With AM05, we obtain for HfV2N (P4/nmm, No. 129) (at the lattice parameters of TiV2N) a DOS near EF (about ±0.2 eV) of 0.902 states/eV per atom.
With HSE06 hybrid DFT, we obtain for IrPdCuGa (F-43m, No. 216) (at p = 2.5 GPa) (remark: without LO-TO splitting) a highest Γ-point phonon frequency of 221 cm^-1.